First-principles data

Compound & Space group & Case & Functional & Remark & Result \\
\hline
amorphous HfO₂ with 6.7 OH/nm² & - & reaction O-H* + Hf(NMe2)4 → O-Hf(NMe2)3* + HNMe2 (Hf(NMe2)4 = tetrakis(dimethylamido)hafnium) at a full inhibitor layer of aniline (bound by aniline + OH* → C6H6N* + H2O; 4.2 per nm²), less one molecule per cell,, A = 1.19 nm² per cell & r²SCAN+rVV10 & not checked against measurements; a surface atom is drawn up, over an unknown barrier; one patch of a glass that a learned potential made & reaction energy to the adsorbed products, relative to the separated reactants -0.71 eV; E(separated products) − E(separated reactants) -0.11 eV \\
TiBr → Ti + Br (gas phase) & - & - & PBE0-D3(BJ)//ωB97X-D3(BJ) & not checked against measurements; includes a large, rough spin-orbit shift; a ground state's spin is unsure & 0 K bond dissociation energy 4.08 eV \\
gas-phase reaction HfCp2Cl2 + Si(OH)2(OSiH3)2 → Hf(OSi(OH)(OSiH3)2)Cp2Cl + HCl & - & second reactant: a molecular model of a geminal silanol; surface modeled: silica & transition-state theory with Eckart tunneling on r²SCAN-D4//ωB97X-D3(BJ) & not checked against measurements; overstated, as the saddle lies below the reactants & base-10 logarithm of the limiting high-pressure rate constant k∞ in cm³ molecule⁻¹ s⁻¹ at 100 °C -16.6; base-10 logarithm of the limiting high-pressure rate constant k∞ in cm³ molecule⁻¹ s⁻¹ at 200 °C -17.0; base-10 logarithm of the limiting high-pressure rate constant k∞ in cm³ molecule⁻¹ s⁻¹ at 300 °C -17.1; base-10 logarithm of the limiting high-pressure rate constant k∞ in cm³ molecule⁻¹ s⁻¹ at 400 °C -17.3 \\
reaction Cu(Cp)* + H* → Cu* + CpH* on Al-terminated θ-CuAl2(001) & - & - & harmonic transition-state theory on optB88-vdW//rev-vdW-DF2 & the same calculation in rev-vdW-DF2 missed its lab check on barriers; the saddle is only one stage's, and another may be higher; DFT didn't follow the whole path & log10 k_fwd (s⁻¹ per site, unit coverages) at 200 °C 2.8; log10 k_fwd (s⁻¹ per site, unit coverages) at 300 °C 4.5; log10 k_fwd (s⁻¹ per site, unit coverages) at 400 °C 5.6 \\
bare TiN(100) surface & - & Zr atom (bonded to 3 N and 5 C, and to N of the surface) of intact adsorbed ZrCp(NMe2)3, 0.86 nm⁻² coverage & RPBE ΔSCF on r²SCAN+rVV10 geometries & its lab check passed, but had no case like this; its calibration, in a metal, may not carry over; less sure for a transition metal in a compound & Fermi-referenced Zr 3d5/2 XPS binding energy calibrated to a single measured peak 180.72 eV \\
pristine Cu(111) & - & reaction HfCl4 → HfCl3* + Cl* at a full inhibitor layer of pyrrole (bound by pyrrole → C4H4N* + ½ H2; 4.0 per nm²), less one molecule per cell,, A = 1.48 nm² per cell & r²SCAN+rVV10 & not checked against measurements; an unconfirmed saddle; the inhibitors move aside, over an unknown barrier & ΔETS (vs. separated reactants) -1.04 eV; barrier height measured from the adsorbed state 1.08 eV; increase in TS energy caused by the inhibitor, relative to the uninhibited surface, each at its best site 0.07 eV \\
W at the Σ3 (112)[11̄0] symmetric tilt grain boundary of bcc Mo & - & solute concentration at the boundary of 1 atom/0.73 nm² & DFT (r2SCAN) & not checked against measurements & E(solute at its as-cleaved free-surface site) − E(solute on a substitutional site in bulk Mo) 0.35 eV \\
2H-WSe2 & P63/mmc & N on Se's site & hybrid DFT (HSE06) & may be too deep; not checked against measurements & (0/-) defect level above the top of the valence band 0.46 eV; (0/-) defect level below the bottom of the conduction band 1.06 eV \\